AgAl3S5 (P1, triclinic) by r2SCAN+rVV10 → formation energy per atom -1.1 eV atom⁻¹
LiScSi (F-43m, cubic) by DFT (PBE) → formation energy per atom -0.4 eV atom⁻¹